Task: estimate the B3LYP-D4/C-PCM result for the third transition state in the aqueous cleavage of the Si-O bond of SiF3-OSiH3 (a cluster model of SiO2) by OH⁻ (4 further explicit waters, etchant at 1 mol/L, associative path; at this point: 2 H transfers).
Answer: Si–O distance to the leaving group 1.792 angstrom and modulus of the imaginary frequency ωi 724 cm^-1

Q: What does B3LYP-D4/C-PCM give for the intermediate in the aqueous cleavage of the Si-O bond of Si(OSiH3)3-OH (a cluster model of SiO2) by NH2O⁻ (3 further explicit waters, etchant at 1 mol/L, associative path; at this point: adduct)?
A: The Si–O distance to the leaving group is 1.684 angstrom.

Q: What does B3LYP-D4/C-PCM give for the second intermediate in the aqueous cleavage of the Si-O bond of SiF-O at a corner of the prism Si6O9, on the edge between its two triangles, whose other corners bear H (a cluster model of SiO2) by H3PO4 (3 further explicit waters, etchant at 1 mol/L, associative path; at this point: adduct)?
A: The Si–O distance to the leaving group is 1.736 angstrom.

Task: estimate the B3LYP-D4/C-PCM result for the first transition state in the aqueous cleavage of the Si-O bond of Si(OH)2-O in the ring Si(OH)2O(SiH2O)3 (a cluster model of SiO2) by HF (3 further explicit waters, etchant at 1 mol/L, associative path; at this point: Si-F forms and 3 H transfers).
Answer: Si–O distance to the leaving group 1.667 angstrom, modulus of the imaginary frequency ωi 100 cm^-1, d(Si–F) of the forming bond 1.915 angstrom and entering group–reaction centre–leaving group angle 85 degrees

Task: estimate the B3LYP-D4/C-PCM result for the third transition state in the aqueous cleavage of the Si-O bond of SiF3-OSi(OH)3 (a cluster model of SiO2) by acid hydrolysis with H3O⁺ (6 further explicit waters, etchant at 1 mol/L, associative path; at this point: Si-O breaks).
Answer: Si–O distance to the leaving group 2.162 angstrom and modulus of the imaginary frequency ωi 110 cm^-1

Task: estimate the B3LYP-D4/C-PCM result for INT2 for Si–O cleavage by H3PO4 in the SiO2 cluster model Si(OH)2F-OSiH3 in aqueous solution (no further explicit waters, etchant at 1 mol/L, associative path; at this point: adduct).
Answer: Si–O distance to the leaving group 2.044 angstrom

Task: estimate the B3LYP-D4/C-PCM result for the first transition state in the aqueous cleavage of the Si-O bond of Si(OSiH3)(OH)2-OH (a cluster model of SiO2) by HF with H3PO4 (3 further explicit waters, etchant at 1 mol/L, its parts already together, associative path; at this point: Si-F forms and H transfer).
Answer: Si–O distance to the leaving group 1.656 angstrom, modulus of the imaginary frequency ωi 171 cm^-1, d(Si–F) of the forming bond 2.197 angstrom and entering group–reaction centre–leaving group angle 83 degrees

Q: What does B3LYP-D4/C-PCM give for the third transition state in the aqueous cleavage of the Si-O bond of Si(OH)2F-OSiH3 (a cluster model of SiO2) by water (4 further explicit waters, in pure water, associative path; at this point: H transfer)?
A: The Si–O distance to the leaving group is 1.866 angstrom and the modulus of the imaginary frequency ωi is 416 cm^-1.

Task: estimate the B3LYP-D4/C-PCM result for the first transition state in the aqueous cleavage of the Si-O bond of Si(OH)3-OGe(OH)3 (a cluster model of SiGe's oxide) by H2F3⁻ (3 further explicit waters, etchant at 1 mol/L, associative path; at this point: Si-F forms).
Answer: Si–O distance to the leaving group 1.643 angstrom, modulus of the imaginary frequency ωi 179 cm^-1, d(Si–F) of the forming bond 2.184 angstrom and entering group–reaction centre–leaving group angle 83 degrees

Task: estimate the B3LYP-D4/C-PCM result for the first intermediate in the cleavage of the Si–O bond of the SiO2 cluster model SiF3-OSi(OH)3 by H3PO4 in aqueous solution (6 further explicit waters, etchant at 1 mol/L, associative path; at this point: adduct).
Answer: Si–O distance to the leaving group 1.630 angstrom

Task: estimate the B3LYP-D4/C-PCM result for the first intermediate in the aqueous cleavage of the Si-O bond of SiF3-OAl(OH)3⁻ (a cluster model of a silicate of Al) by water (3 further explicit waters, in pure water, associative path; at this point: adduct).
Answer: Si–O distance to the leaving group 1.591 angstrom

Q: What does B3LYP-D4/C-PCM give for the fourth transition state in the aqueous cleavage of the Si-O bond of SiF3-OSi(OH)3 (a cluster model of SiO2) by H3PO4 (6 further explicit waters, etchant at 1 mol/L, associative path; at this point: Si-O breaks and H transfer)?
A: The Si–O distance to the leaving group is 2.850 angstrom and the modulus of the imaginary frequency ωi is 44 cm^-1.

Task: estimate the B3LYP-D4/C-PCM result for the first intermediate species in the mechanism by which HF2⁻ splits the Si–O linkage of Si(OSiH3)F2–OSiH3 (a molecular cluster model of SiO2) in water (6 further explicit waters, etchant at 1 mol/L, associative path; at this point: adduct).
Answer: Si–O distance to the leaving group 1.664 angstrom

Q: What does B3LYP-D4/C-PCM give for the first saddle point on the reaction path for Si–O bond rupture by HF in water-solvated SiF3-OSiH3 (cluster model for SiO2) (1 further explicit water, etchant at 1 mol/L, associative path; at this point: Si-F forms and H transfer)?
A: The Si–O distance to the leaving group is 1.603 angstrom, the modulus of the imaginary frequency ωi is 252 cm^-1, the d(Si–F) of the forming bond is 2.144 angstrom and the entering group–reaction centre–leaving group angle is 84 degrees.

Q: What does B3LYP-D4/C-PCM give for the intermediate in the aqueous cleavage of the Si-O bond of Si(CH3)2(OH)-OSi(OH)3 (a cluster model of a low-k organosilicate) by HO2⁻ (keeping its O-O bond) (3 further explicit waters, etchant at 1 mol/L, associative path; at this point: adduct)?
A: The Si–O distance to the leaving group is 1.689 angstrom.

Q: What does B3LYP-D4/C-PCM give for the third intermediate in the aqueous cleavage of the Si-O bond of Si(OSiH3)F2-OSiH3 (a cluster model of SiO2) by acid hydrolysis with H3O⁺ (6 further explicit waters, etchant at 1 mol/L, associative path; at this point: adduct)?
A: The Si–O distance to the leaving group is 1.934 angstrom.